Computed values

Pb4Sn4Se2Te3S3 (C2/m) | vdW-DF2 (remark: doubtful: it includes the strain energy of another functional's geometry) | energy of formation -0.44 eV/atom
orthorhombic IrPdGe2 (Pmn21) | optPBE-vdW | density of states within about 0.4 eV of the Fermi level 0.252 states/eV per atom
tetragonal Hf4RuRh3 (I4/mmm), Nb substituting for Hf (NbHf), substituted fraction x = 1/16 | r²SCAN | density of states within about 0.4 eV of the Fermi level 0.767 states/eV per atom
orthorhombic Pt2GeSi (Pmma), (100) facet, 9.8 Å thick film | r2SCAN+rVV10 | computed band gap 0.00 eV
tetragonal BaRh2GeP (I4mm) | PET-OMat-S (machine-learned potential) | energy of formation -0.89 eV/atom
hexagonal YH3O3 (P63/m), (0001) facet, 8.7 Å thick film | vdW-DF-cx | electron affinity 1.22 eV
rhombohedral Sc2SbSe (R-3m) | PBEsol | lattice constant a 3.942 Å | lattice constant c 19.58 Å | density 5.497 g/cm³ | mean distance to the nearest neighbour 2.769 Å | shortest distance between two atoms 2.735 Å
trigonal indium(I) sulfide (P31m), (10-10) facet, 22.8 Å thick film | BEEF-vdW | electron affinity 3.70 eV
triclinic BaB2SiSe6 (P1), neutral vacancy on the Se sublattice (VSe) (site 1 of 6), 30 atoms per supercell | N12-SX | computed widest gap near the Fermi level 2.187 eV | computed gap between filled and empty levels 2.187 eV
hexagonal Zr3NiCu2Al3 (P-62m) | SevenNet-l3i5 (machine-learned potential) (remark: without LO-TO splitting) | top optical phonon 312 cm-1
orthorhombic iron monoaluminide (Imma), (001) facet, 12.3 Å thick film | PBEsol | density of states within about 0.2 eV of the Fermi level 0.899 states/eV per atom | spin polarisation near the Fermi level -40.41 % | largest spin moment on one atom 2.127 μB
tetragonal Zr4TiIn5 (P4/mmm) | r²SCAN | density of states within about 0.4 eV of the Fermi level 0.621 states/eV per atom
Sc3Rh2In4 (P-6), Al substituting for In (12-fold site), 1 in 12 | optB88-vdW | density of states within about 0.4 eV of the Fermi level 0.564 states/eV per atom
orthorhombic Mg8Au3Sn2 (Cmmm), (010) facet, 20.5 Å thick film | mBEEF | density of states within about 0.2 eV of the Fermi level 0.424 states/eV per atom
tetragonal HfPt5Al (P4/mmm), neutral Al interstitial (Al_i), relative to the pure elements, supercell of 28 atoms | PBEsol | defect formation energy -2.30 eV
NiAs-type AlP (P63/mmc), neutral P interstitial, 48-atom cell, P-rich | r²SCAN | defect formation energy 2.63 eV
rhombohedral Sr2MgZn (R3m), (11-20) facet, 9.5 Å thick film | r2SCAN+SOC | work function 2.91 eV
Mg8Ag2In (Imm2) | PBEsol | energy of formation -0.10 eV/atom
cubic Cs2ThCl6 (Fm-3m), (111) facet, 18.5 Å thick film | r²SCAN | surface energy 0.06 J/m2
tetragonal NbZnGa (P4/nmm), (100) facet, 9.2 Å thick film | PET-OMAD-S (machine-learned potential) | surface energy 1.95 J/m2
rhombohedral BaMnS2O8 (R-3), neutral vacancy on the O sublattice (VO) (4-fold site), 36 atoms per supercell | PBEsol+DMFT | largest lasting moment of a d shell in the paramagnet 4.881 μB | largest instantaneous moment of a d shell 4.893 μB
Co2NiAl3 (P3m1), (11-20) surface, 5.4 Å film | PBEsol | net moment 0.49 μB/atom
cubic TaMn (Pm-3m), (110) facet, 8.6 Å thick film | r2SCAN+rVV10 | work function 4.90 eV
SrMgRh2Ge2 (P4mm), As substituting for Ge (site 1 of 2), 1 in 8 | MACE-MPA-0 (machine-learned potential) | substitution energy -0.12 eV